Within RPBE, the Σ3 [1-10] (441)/(225) asymmetrical tilt grain boundary in bcc tungsten (remark: the same calculation in r2SCAN missed its lab check) is found to have a grain boundary energy of 2.087 J/m².